First-principles data

Formula; Symmetry; Case; Method; Remark; Result
InTaO4 (010) [P2/c] deposited on MgNb2O6 (010) [Pbcn]; -; -; r²SCAN+rVV10; -; "work of separation 2.38 J/m²; shortest distance across 2.12 Å; interface dipole -0.640 eV"
R-3 CaSnO3(0001) on P63/mmc GaS(0001); -; -; r²SCAN+rVV10; -; "work of separation 0.299 J/m²; shortest distance across 2.97 Å; interface dipole -0.269 eV"
CdS (100) [F-43m] deposited on Ag2BaS2 (10-11) [P-3m1]; -; -; r²SCAN+rVV10 with HSE06 band edges; -; "valence offset (film less substrate) -0.790 eV; conduction offset (film less substrate) -0.667 eV"
Ga1 Ir5 Ti2; P4/mmm, tetragonal; (101) surface plane; r2SCAN meta-GGA; -; surface energy 2.7 J/m2
Mg2SiO4 (101) [Pnma] deposited on Zn2SnO4 (011) [Imma] [spinel (111)], coincidence cell 2; -; -; r²SCAN+rVV10; -; "work of separation 2.17 J/m²; shortest distance across 1.88 Å; interface dipole -2.13 eV"
N1 Sn1 Ti3; Pm-3m, cubic; -; r2SCAN meta-GGA; -; "density 6.17 g/cm³; energy above competing phases 96 meV/atom; cohesive energy 5.40 eV/atom; states at Fermi level 0.74 per eV per atom"
In (110) [I4/mmm] deposited on MgO (100) [Fm-3m], coincidence cell 2; -; -; r²SCAN+rVV10; this method failed a lab check: work of separation; work of separation 0.416 J/m²
Mg1 N1 Zr3; Cmcm, orthorhombic; (001) surface plane; r2SCAN meta-GGA; -; surface energy 1.6 J/m2
Fm-3m Au(111) on P63/mmc AlTi4N3(0001); -; -; r²SCAN+rVV10; -; "work of separation 4.79 J/m²; shortest distance across 2.77 Å; contact potential 0.254 eV"
P63/mmc Na3Sb(0001) on R-3m RbLaO2(10-14); -; -; r²SCAN+rVV10 with HSE06 band edges; -; "valence offset (film less substrate) 2.26 eV; conduction offset (film less substrate) -1.59 eV"
W (100) [Pm-3n] deposited on Co2Si (100) [Pnma]; -; -; r²SCAN+rVV10; -; "work of separation 5.77 J/m²; shortest distance across 2.35 Å; contact potential 0.342 eV"
Li/Ge (100) contact; -; -; r2SCAN meta-GGA; -; interface energy -1.17 J/m²
P42/mnm TiO2(100) on R3m KBrO3(11-20); -; -; r²SCAN+rVV10 with HSE06 band edges; -; "valence offset (film less substrate) 1.01 eV; conduction offset (film less substrate) -0.403 eV"
a-Al2O3–Pb3Al interface; -; -; r²SCAN with HSE06 band edges; "a learned potential made the glass; doubtful"; hole barrier 4.40 eV
ZrN (100) [Fm-3m] deposited on Sb2Te (0001) [P-3m1], coincidence cell 2; -; -; r²SCAN+rVV10; -; "work of separation 0.992 J/m²; shortest distance across 2.99 Å; contact potential -2.19 eV"
MoO3 (100) [Pnma] deposited on CdTe (110) [F-43m]; -; -; r²SCAN+rVV10 with HSE06 band edges; -; "valence offset (film less substrate) -3.24 eV; conduction offset (film less substrate) -1.33 eV"